Calculated properties

HSE06 predicts that Bi2SiSnTe6 in P31m, No. 157 (remark: doubtful: it includes the strain energy of another functional's geometry) has a mixing enthalpy with respect to P-31m SnBiTe3 and P-31m SiBiTe3 of 9.009 meV atom⁻¹.